Calculated properties

clean Ta(110) surface, surface Ta atom (bonded to 2 H and 10 Ta, and to C and Si of the adsorbate; 0.2 Å above the adsorbate-free surface's top heavy atom) beside the adsorbed product of the step SiHMe3 → SiMe3* + H*, 0.81 nm⁻² coverage by r²SCAN on r²SCAN+rVV10 geometries (remark: the product may have lower forms) -> ground-state QTAIM charge of Ta 0.38 e, final-state Bader charge of Ta, including the core-hole charge -0.34 e
clean, distorted cubic TaN(100) surface, surface Ta atom (bonded to 5 N, and to Br of the adsorbate; 0.5 Å below the adsorbate-free surface's top heavy atom; one of 2 alike) beside reacted Br2 (split into 2 × Br (on Ta)), 0.65 nm⁻² coverage by r²SCAN on r²SCAN+rVV10 geometries (remark: the thin slab distorts; the surface is metastable, as it has a lower form; other products may be lower) -> ground-state QTAIM charge of Ta 1.94 e, final-state Bader charge of Ta, including the core-hole charge 1.43 e